At the LDA level, cubic LaB₆ in #221 (remark: doubtful: it includes the strain energy of another functional's geometry) shows an energy of formation of -0.56 eV/atom. As measured, it has a formation enthalpy of -400.4 kJ/mol, or -0.5928 eV/atom (298 K, solution calorimetry in Pt).